Simulation summary

Formula; Space group; System; Method; WF [eV]
Rh2NiGe; Fm-3m, No. 225; (110)-oriented surface, film thickness 6.2 Å; vdW-DF-C09; 4.86
Hf3P; I-4, No. 82; (110)-oriented surface, film thickness 15.0 Å; r²SCAN; 3.33